r²SCAN gives VCu2BiO6 [P-1, #2] a volume per atom of 12.7 Å3/atom.
r2SCAN+rVV10 gives BiNaCs2 [Cmcm, #63] a volume per atom of 49.0 Å3/atom.
r²SCAN gives Pt4Ni5Fe4 [I4/m, #87] a volume per atom of 12.7 Å3/atom.
r²SCAN predicts that GaPdF5 [Immm, #71] has a volume per atom of 13.4 Å3/atom.
r2SCAN+U gives Na3Mo(PO4)2 [P-3m1] a volume per atom of 12.0 Å3/atom.
r²SCAN gives Sn4BiLu3O14 [R-3m, #166] a volume per atom of 12.7 Å3/atom.
r2SCAN+rVV10 predicts that FeRbSeS [Immm, #71] has a volume per atom of 27.6 Å3/atom.
r2SCAN+rVV10 predicts that C24H16Cd2N14O6 [P-1, #2] has a volume per atom of 10.5 Å3/atom.
r2SCAN+rVV10 predicts that C11H14N4O7 [P-1] has a volume per atom of 8.7 Å3/atom.
r²SCAN predicts that Rh4LaSe8 [R-3m, #166] has a volume per atom of 23.6 Å3/atom.
r²SCAN gives CaMg3Zn8 [R3m] a volume per atom of 17.0 Å3/atom.
r²SCAN gives AlCuPdTi [F-43m, #216] a volume per atom of 14.2 Å3/atom.
r²SCAN gives IrCaSr2 [Pnma, #62] a volume per atom of 33.6 Å3/atom.
r2SCAN+rVV10 predicts that C20H18N4O15P2V4 [P-1] has a volume per atom of 10.3 Å3/atom.
r2SCAN+rVV10 gives Cs2Ni2PdS4 [Fmmm] a volume per atom of 24.2 Å3/atom.
r2SCAN+rVV10 predicts that HgAgRbBr5 [C2/c, #15] has a volume per atom of 33.0 Å3/atom.